A two-dimensional crystal of Mg4CaZnCl12 was studied in PBEsol, where its mixing energy relative to isostructural Mg2CaCl6 and Mg2ZnCl6 sheets equals 4.894 meV per atom.